| Compound | Case | Functional | Remark | Ru 3d5/2 CLS relative to the substrate component [eV] |
|---|---|---|---|---|
| RuAl(110) (clean surface) | surface Ru atom (bonded to 6 Al and 4 Ru, and to C and Si of the adsorbate; 0.2 Å above the adsorbate-free surface's top heavy atom) beside reacted SiMe3Cl (split into C2H6Si (on Ru), CH3 (on Ru) and Cl (on Al and Ru)), coverage = 1.00/nm2 | PBEsol ΔSCF on r²SCAN+rVV10 geometries | its lab check passed, but had no case like this; other products may be lower | 0.41 |